tetragonal AlBCdO4 (I-4) by DFT (r2SCAN) => E_compound − E_competing phases 15 meV atom⁻¹
rhombohedral AsBr3CaSn (R3m) by r²SCAN+rVV10 => volume 32 Å³/atom
trigonal lithium magnesium hafnium hydride (LiMgHfH5) (P3m1) by phonons alone in PBEsol, at 300 K => electron λ_mfp(300 K) 14.6 nm
orthorhombic bismuth magnesium niobium oxide (Bi4MgNb2O12) (Fmm2) by hybrid DFT (HSE06) => calculated band gap 4.3 eV
LiTi3N4 (I4/mmm) by DFT (r2SCAN) => D_calc 4.69 g cm⁻³, E_compound − E_competing phases 24 meV atom⁻¹, cohesive energy (E_coh) 6.06 eV per atom, DOS(E_F) 0.17 per eV per atom
tetragonal Ca2Po5Te (P4/mmm) by r²SCAN, from the optical spectrum => free-carrier plasma energy 7.11 eV
Yb2RhCu3 (R-3m) by DFT (r2SCAN) => D_calc 10.84 g cm⁻³, E_compound − E_competing phases -42 meV atom⁻¹, cohesive energy (E_coh) 3.93 eV per atom, DOS(E_F) 0.53 per eV per atom
rhombohedral potassium lithium copper arsenide (KLi2Cu3As2) (R-3m), temperature: 600, bands: hse06, doping: 20 by Boltzmann transport with scattering in proportion to the density of states (r²SCAN's bands fitted to HSE06's, with spin-orbit coupling) => Seebeck coefficient α with DOS-proportional scattering at an n-type carrier density of 10²⁰ cm⁻³ and 600 K -166 μV/K, thermoelectric power for 10²⁰ holes/cm³ at 600 K in the DOS scattering model 58 μV/K